At the r2SCAN+D3(BJ) level, a neutral Se vacancy (site 1 of 4) in Se (space group P212121) (32-atom cell) shows a mean outward shift of the defect site's first shell of neighbours of -0.890 Å and a largest shift of a host atom of 1.732 Å.
According to DFT (r2SCAN), a neutral vacant Ag site (Va_Ag) (next to 3 Ag and 9 Au) in PdAu7Ag4 (space group P-1, triclinic) (24 atoms/cell) has a mean outward shift of the defect site's first shell of neighbours of -0.042 Å and a largest shift of a host atom of 0.084 Å.
According to DFT (PBEsol), a neutral vacant vanadium site (Va_V) in FeVO4 (space group Imma, orthorhombic) (24 atoms/cell) has a mean outward shift of the defect site's first shell of neighbours of 0.214 Å and a largest shift of a host atom of 0.298 Å.
According to DFT (PBEsol), a neutral vacant Ni site (Va_Ni) (site 2 of 3) in ScNi7 (space group P-6m2, hexagonal) (24 atoms/cell) has a mean outward shift of the defect site's first shell of neighbours of -0.020 Å and a largest shift of a host atom of 0.276 Å.
According to DFT (r2SCAN), a neutral Hf antisite on the Rh site (Hf_Rh) in ScHfIrRh (space group F-43m, cubic) (32 atoms/cell) has a mean outward shift of the defect site's first shell of neighbours of 0.058 Å and a largest shift of a host atom of 0.059 Å.
At the DFT (r2SCAN) level, a neutral vacant Ru site (Va_Ru) in Hf2RuSi2 (space group C2/m, monoclinic) (30 atoms/cell) shows a mean outward shift of the defect site's first shell of neighbours of -0.135 Å and a largest shift of a host atom of 0.205 Å.
At the DFT (r2SCAN) level, a neutral vacant Mn site (Va_Mn) in Cu4MnSe4 (space group I-42m, tetragonal) (36 atoms/cell) shows a mean outward shift of the defect site's first shell of neighbours of -0.059 Å and a largest shift of a host atom of 0.134 Å.
According to DFT (r2SCAN), a neutral vacant Co site (Va_Co) in CoCuSn2 (space group P-6m2, hexagonal) (32 atoms/cell) has a mean outward shift of the defect site's first shell of neighbours of -0.016 Å and a largest shift of a host atom of 0.051 Å.